Computed values

gas-phase reaction ZrCl3(O2CH) → ZrCl3 + O2CH by PBE0-D3(BJ) → d_min(Zr-O) to the leaving ligand in the reactant 2.172 Å, maximum Zr–O bond distance to the dissociating ligand in the undissociated reactant 2.229 Å, sum of Wiberg-Mayer bond orders to the leaving ligand 0.85, net charge on the dissociating ligand in the undissociated reactant from Bader analysis -0.68 e, De (frozen fragment geometries) 550 kJ/mol
gas-phase reaction Zr(NMe2)3(hfac) → Zr(NMe2)3 + hfac, hfac: hexafluoroacetylacetonato by PBE0-D3(BJ) → d_min(Zr-O) to the leaving ligand in the reactant 2.225 Å, maximum Zr–O bond distance to the dissociating ligand in the undissociated reactant 2.280 Å, sum of Wiberg-Mayer bond orders to the leaving ligand 0.70, net charge on the dissociating ligand in the undissociated reactant from Bader analysis -0.82 e, De (frozen fragment geometries) 597 kJ/mol